Simulation summary

At the ωB97M-V//r²SCAN+rVV10 level, EtSH adsorbed on hydroxylated bixbyite In2O3(111), with 3.4 bridging OH per nm² (coverage 0.56 per nm², intact) (remark: not checked against measurements; at best metastable, as a reacted form is lower in r2SCAN+rVV10) shows an energy of adsorption, negative when adsorption is favorable of -0.81 eV.

According to PBEsol, Cr-substituted polar orthorhombic HfO2 with Cr on 18.8% of cation sites and 4.69% of the O sites vacant to compensate it (zero stress, single Hf26Cr6O61 SQS, single domain, axis 1 ∥ long axis, axis 3 ∥ P (fluorite reference)) (remark: not checked against measurements; uncertain, as one strain is very soft) has a d33 of -4.5 pm/V, a d31 of -0.9 pm/V, a d32 of -1.6 pm/V, a d15 of -6.0 pm/V and a d24 of 5.8 pm/V.